Computed values

With r²SCAN, we obtain for Al<sub>3</sub>InN<sub>2</sub>As<sub>2</sub> (P3m1) (ordered, space group P3m1, 6% unlike pairs) (remark: doubtful: it includes the strain energy of another functional's geometry) an E − E(P3m1 order, 22% unlike pairs) of 55.51 meV atom⁻¹.